First-principles data

compound, symmetry, case, functional, remark, result
TiV2CrN4, Cmmm, -, MS-B86bl, doubtful: it includes the strain energy of another functional's geometry, formation enthalpy -0.93 eV/atom
O₆V₂W, No. 5, magnetic ordering: ferromagnetic, r2SCAN, doubtful: it includes the strain energy of another functional's geometry, formation enthalpy -2.26 eV/atom
Pt₅W, No. 123, -, optB88-vdW, -, atomic volume 15.8 Å^3/atom
TiAu2Ga, P4/mmm, -, PBEsol+DMFT, -, largest lasting magnetic moment of any d shell in the paramagnetic regime 0.518 Bohr magnetons; max. d-shell μ_inst 1.693 Bohr magnetons; quasi-particle mass in units of the bare band mass 1.427
Ca₄O₂SeTe, No. 38, -, MACE-MPA-0 (machine-learned potential), without LO-TO splitting, highest phonon wavenumber at q = 0 (without LO–TO splitting) 379 1/cm
Ba2Pd4Zn3Ga, P-4m2, -, r2SCAN, -, density of states N(E) averaged over approximately EF ± 0.2 eV 0.459 states/eV per atom
InPt₂Y₂, No. 127, +3% biaxial (001) strain at constant perpendicular cell length, HSE06, doubtful, density of states N(E) averaged over approximately EF ± 0.2 eV 0.400 states/eV per atom
Na2InBiI6, R3, +1% biaxial strain in the (0001) plane, mBEEF, -, mh* (harmonic average over directions) 0.477 m_0